{"formula": "Ca2HfZrSbP3", "sg": "Pm", "xc": "DFT-HSE06", "average volume per atom [Å^3/atom]": 22.7}